First-principles data

compound, space group, case, theory, result
NiIrGe2, "Pmn21, #31", -, DFT (LDA), computed band gap 0.00 eV
YGe2TaO8, "I-4, #82", -, SevenNet-0 (machine-learned potential), bulk modulus 194 GPa
ordered PdTe0.5Se1.5, "Pc, #7", "neutral Se_Te, vs. pure elements, 24 atoms/cell", rev-vdW-DF2, formation energy 0.04 eV
VWSi4, Cmmm, "(010) surface, 7.8 Å film", DFT-PBEsol, density of states within about 0.2 eV of the Fermi level 0.657 states/eV per atom
ScNi, "P4/mmm, #123", "Pt_Ni, 12.5% Pt doping, +3% biaxial strain in the (001) plane", DFT-PBEsol, density of states within about 0.4 eV of the Fermi level 0.708 states/eV per atom
Al3Ga2P2As3, "Imm2, #44", "(1 0 0)-oriented surface, 7.9 Å thick film", HSEsol, electron affinity 4.06 eV
NiPd, "P-6m2, #187", "(11-20)-oriented surface, 8.1 Å thick film", DFT-PBE, density of states within about 0.2 eV of the Fermi level 1.671 states/eV per atom; spin polarisation near the Fermi level -76.27 %; largest spin moment on one atom 0.965 μB
ZrHfCSe, "R3m, #160", "P_Se, 25% P doping, -2.4% biaxial strain in the (0001) plane", DFT-PBE, density of states within about 0.4 eV of the Fermi level 0.268 states/eV per atom